First-principles data

We ran LAK on r²SCAN geometries on a Ga atom (neighbours O at 1.85, 1.87, 1.89, 1.97 and 2.12 Å; nearest metal Ga at 3.00 Å; 4.21 Å from the defect) at an O vacancy holding one H (charge 0; as H on metal; the missing O was bonded to 2 Ga; nearest metals Ga at 1.2 Å, Ga at 2.2 Å, Ga at 3.2 Å, Ga at 3.5 Å and Ga at 3.5 Å) in Ga2O3 in the amorphous phase (remark: not checked against measurements; a learned potential made the glass; the isotropic part lacks core polarization; this form is never the stable one in HSE06) and found that its isotropic ⁶⁹Ga hyperfine coupling is 20.8 MHz, its principal ⁶⁹Ga hyperfine value (smallest in size) is 19.4 MHz, its principal ⁶⁹Ga hyperfine value (middle in size) is 19.9 MHz and its principal ⁶⁹Ga hyperfine value (largest in size) is 23.2 MHz. We ran HSE06 on r²SCAN geometries on a Ga atom (neighbours O at 1.88, 1.88 and 1.89 Å; nearest metal Ga at 2.80 Å; 2.16 Å from the defect) with the most spin in its sphere at an O vacancy holding one H (charge 0; as H on metal; the missing O was bonded to 3 Ga; nearest metals Ga at 1.7 Å, Ga at 2.2 Å, Ga at 2.4 Å, Ga at 3.1 Å and Zn at 3.5 Å) in amorphous gallium-zinc oxide (5:1 Ga:Zn) (remark: not checked against measurements; a learned potential made the glass; this method's Ga and In couplings were 30 to 70% too small in two measured radicals; the isotropic part lacks core polarization; this form is never the stable one in HSE06) and found that its isotropic ⁶⁹Ga hyperfine coupling is 3895 MHz, its principal ⁶⁹Ga hyperfine value (smallest in size) is 3814 MHz, its principal ⁶⁹Ga hyperfine value (middle in size) is 3816 MHz and its principal ⁶⁹Ga hyperfine value (largest in size) is 4054 MHz. We ran r2SCAN on a Ga atom (neighbours O at 1.82, 1.85 and 1.87 Å; nearest metal Zn at 3.04 Å; 1.8 Å from the defect) with the most spin in its sphere at an O vacancy (charge +1; the missing O was bonded to 1 In and 2 Ga; nearest metals Ga at 1.8 Å, Ga at 2.0 Å, In at 2.5 Å, In at 3.2 Å and Ga at 3.7 Å) in amorphous InGaZnO4 generated with a cooling rate of 3 K/ps (remark: not checked against measurements; a learned potential made the glass; this method's Ga and In couplings were 30 to 70% too small in two measured radicals; the isotropic part lacks core polarization; this form is never the stable one in HSE06) and found that its isotropic ⁶⁹Ga hyperfine coupling is 1009 MHz, its principal ⁶⁹Ga hyperfine value (smallest in size) is 955 MHz, its principal ⁶⁹Ga hyperfine value (middle in size) is 956 MHz and its principal ⁶⁹Ga hyperfine value (largest in size) is 1116 MHz.